## m-phase HfO$_2$ (P21/c) with a cerium content of 6.25% of all cations, film constrained in plane to the (001) net of the polar phase, biaxially strained by +2%, own lowest-energy orientation, alloy modeled by one Hf$_{30}$Ce$_2$O$_{64}$ SQS
r2SCAN+rVV10 results
effective coordination number of Ce: 6.6
mean bond length of Ce: 2.244 Å
effective coordination number of Hf: 6.7
mean bond length of Hf: 2.127 Å
effective coordination number of O: 3.4
mean bond length of O: 2.134 Å

## antipolar orthorhombic (Pbca) ZrO2 with Ce on 12.5% of the cation sites, with the dopants filling adjacent cation planes in turn, normal to the polar phase's c axis, supercell of Zr$_{28}$Ce$_4$O$_{64}$, σ$_{ij}$ = 0 for all components
r2SCAN+rVV10 results
effective coordination number of Ce: 6.8
mean bond length of Ce: 2.271 Å
effective coordination number of Zr: 6.8
mean bond length of Zr: 2.154 Å
effective coordination number of O: 3.4
mean bond length of O: 2.163 Å

## polar orthorhombic HfO$_2$ (space group 29) with a cation-site Ce fraction of 12.5%, (111)-oriented film at -2% biaxial strain, single Hf$_{28}$Ce$_4$O$_{64}$ special quasirandom structure
r2SCAN+rVV10 results
effective coordination number of Ce: 6.8
mean bond length of Ce: 2.256 Å
effective coordination number of Hf: 6.8
mean bond length of Hf: 2.122 Å
effective coordination number of O: 3.4
mean bond length of O: 2.133 Å

## polar orthorhombic (Pca21) ZrO2 with Ce on 6.25% of the cation sites, (001) film at -3% biaxial strain, one quasi-random Zr30Ce2O64 cell
r2SCAN+rVV10 results
effective coordination number of Ce: 6.6
mean bond length of Ce: 2.240 Å
effective coordination number of Zr: 6.8
mean bond length of Zr: 2.125 Å
effective coordination number of O: 3.4
mean bond length of O: 2.128 Å